DFT results

Compound; System; Functional; Remark; Result
Ga vacancy point defect near the junction of GaN(0001) and Al0.5Ga0.5N lattice-coherent with it in the plane; 1.0 Å into the GaN from interface 1, the Ga face, (0001), of GaN against Al0.5Ga0.5N, at a site bonded to 4 N; HSE06; "one site in one model; this method missed its lab check"; "vertical CTL from q = -1 to q = -2 with respect to the GaN VBM 2.42 eV; ionic relaxation energy in charge state -2 after a vertical transition from charge state -1 0.61 eV; vertical CTL from q = -2 to q = -1 with respect to the GaN VBM 1.27 eV; ionic relaxation energy in charge state -1 after a vertical transition from charge state -2 0.54 eV; mass-weighted atomic displacement on charge capture or emission, ΔQ (-1/-2) 1.8 amu^½ Å"
diffusion of the pair of substitutional S and a vacancy on Co sites along the Σ5 (310)[001] symmetric tilt grain boundary in fluorite CoSi2; -; r²SCAN; "not checked against measurements; the defect's lowest form includes an antisite, and might come apart"; defect segregation energy with respect to bulk CoSi2 (negative = bound) -3.20 eV
orthorhombic antipolar ZrO2 (space group No. 61, Pbca) containing gallium on 6.25% of its cation sites and charge-balancing oxygen vacancies on 1.56% of its O sites; clamped to the polar phase's (001) plane at +2% biaxial strain, in its own lowest orientation, one quasi-random Zr30Ga2O63 cell; HSE06 on r2SCAN+rVV10 geometries; not checked against measurements; calculated band gap (counting any defect levels) 5.2 eV
clean Si0.5Ge0.5(100)-p(2×2) with buckled dimers; C atom (bonded to 3 H and C) of intact adsorbed EtOH, coverage 0.82 per nm²; PBEsol ΔSCF on r2SCAN+rVV10 geometries; one random arrangement of the alloy; C 1s binding energy (referenced to the vacuum level of the adsorbate-free surface, calibrated to one measured line) 290.66 eV